1. reaction Al(N(CH3)2)2(Me-amd)* → Al(N(CH3)2)2* + Me-amd* on Al-terminated θ-CuAl2(001), Me-amd: N,N'-dimethylacetamidinate: harmonic transition-state theory on r2SCAN+rVV10//rev-vdW-DF2 (remark: the same calculation in rev-vdW-DF2 missed its lab check on barriers) log10(k1/s⁻¹), forward step, T = 200 °C 4.9, log10(k1/s⁻¹), forward step, T = 300 °C 6.7, log10(k1/s⁻¹), forward step, T = 400 °C 7.9, log10 of the site-normalized backward rate constant in s⁻¹ at unit coverages, 300 °C 4.9, common logarithm of the reaction probability per molecule striking the surface from the gas at 300 °C 0.0
2. reaction cyclo[CCHCHCHCHCH]* → CHCHCHCHCHC* on Si-terminated C49-TiSi2(021) (axes a < c < b): r2SCAN+rVV10//rev-vdW-DF2 (remark: the same calculation in rev-vdW-DF2 missed its lab check) forward barrier Ea,fwd, referenced to the adsorbed reactant 1.21 eV